First-principles data

Compound & Symmetry & Functional & Remark & HgSe–PbSe mixing energy (F-43m endmembers as reference) [meV atom⁻¹] \\
\hline
HgPbSe2 & P-4m2 & r2SCAN+rVV10+SOC & - & 41.19 \\
HgPb3Se4 & P-43m & HSE06 & doubtful: the cell and its end members may not have kept one structure & 31.95 \\